Simulation summary

Calculations on BaAl2GeO6 in No. 148 with PBEsol yield an effective mass of electrons of 0.48 m_0. With MACE-MPA-0 (machine-learned potential), we obtain for Cs3Ag2I in No. 123 (-1.5% [100] uniaxial strain) an energy relative to the unstrained structure of 0.555 meV per atom and a uniaxial normal stress (compression negative) of -0.251 GPa. Calculations on Cd3STe2 in No. 1 with PBEsol yield a volume per atom of 27.2 A^3/atom. Calculations on AuScSe2 in No. 156 with r²SCAN yield a hole conductivity effective mass (directional harmonic mean) of 0.330 m_0. With PBEsol, we obtain for Al3Ga2N5 in I-4m2 a G_VRH of 113.5 GPa, a Young's modulus (Voigt–Reuss–Hill average) of 285.6 GPa, an elastic stiffness coefficient c11 of 386.2 GPa, an elastic stiffness coefficient c12 of 50.41 GPa and an elastic stiffness coefficient c13 of 155.0 GPa. Calculations on Cs2AlH5 in No. 123 with SevenNet-l3i5 (machine-learned potential) yield a G_VRH of 12.47 GPa, a Young's modulus (Voigt–Reuss–Hill average) of 29.98 GPa, an elastic stiffness coefficient c11 of 30.38 GPa, an elastic stiffness coefficient c12 of 2.88 GPa, an elastic stiffness coefficient c13 of 9.75 GPa and an elastic stiffness coefficient c33 of 55.41 GPa. With r²SCAN, we obtain for Zr6In2N in No. 123 (-1% [110] uniaxial strain) a density of states N(E) averaged over approximately EF ± 0.2 eV of 0.931 states/eV per atom, an energy relative to the unstrained structure of 0.808 meV per atom and a uniaxial normal stress (compression negative) of -1.210 GPa. Calculations on Cs2PdS2 in No. 71 (with the lattice vectors of Cs2PdSe2) with CAM-B3LYP yield a theoretical energy band gap of 5.12 eV. With r²SCAN, we obtain for alpha-Ta2C (shear strain of +3.38% between the [1-100] and [0001] directions) (remark: doubtful: the k-mesh, or the interpolation on it, may be too coarse) a density of states N(E) averaged over approximately EF ± 0.2 eV of 0.227 states/eV per atom. Calculations on Hf2PdSi2 in No. 12 with SOGGA11 yield a heat of formation of -0.84 eV atom⁻¹. With r²SCAN, we obtain for Ag2P2S7 in C2/m a theoretical density of 3.338 g/cm³, a mean nearest-neighbour (NN) spacing of 2.108 Å, an a of 9.053 Å, a unit cell dimension b of 10.32 Å, a lattice parameter c of 5.684 Å and a conventional unit-cell parameter β of 109.9 °. With PBEsol, we obtain for BaCu2Se2 in Pnma (+3% biaxial strain in the (001) plane, other dimensions held) an optical absorption threshold at 10 per micron of 1.719 eV, a reflectance R at λ = 589 nm of 35.73 %, an index of refraction n for 589 nm light of 3.773, an absorption index k at 589 nm of 0.837, an index of refraction n for 193 nm light of 1.822 and an absorption index k at 193 nm of 2.158. Calculations on TaPd2Al in P63/mmc with PET-OMAD-S (machine-learned potential) yield a lowest q = 0 optical phonon frequency ν_opt (minus sign if imaginary) of 81.33 cm⁻¹. With SOGGA, we obtain for Zr2FeNi9 in No. 123 a density of states N(E) averaged over approximately EF ± 0.4 eV of 0.543 states/eV per atom, a spin polarisation of the electronic states near the Fermi level of -24.59 % and a maximum spin magnetic moment on a single atom of 3.044 Bohr magnetons. Calculations on Pd2Ge in P63/mmc with r²SCAN yield a density of states N(E) averaged over approximately EF ± 0.2 eV of 0.483 states/eV per atom. With r²SCAN, we obtain for Ti3HfO in No. 221 a theoretical density of 7.458 g/cm³, a mean nearest-neighbour (NN) spacing of 2.286 Å, an a of 4.222 Å and an average distance from the Hf site to its 12 nearest neighbors of 2.986 Å.